Simulation summary

At the r²SCAN level, amorphous Si65H14N11O10 at 2.040 g/cm³ (remark: a learned potential made the glass) shows a static relative permittivity εr of 10.791. According to r²SCAN, non-crystalline (In2O3)0.905(ZnO)0.095 (remark: a learned potential made the glass) has a static relative permittivity εr of 15.827. At the r²SCAN level, amorphous Ta40La36Hf24 oxide (remark: a learned potential made the glass) shows a static relative permittivity εr of 23.126. At the r²SCAN level, non-crystalline 66SiO2·21SrO·13GeO2 (remark: a learned potential made the glass) shows a static relative permittivity εr of 6.463.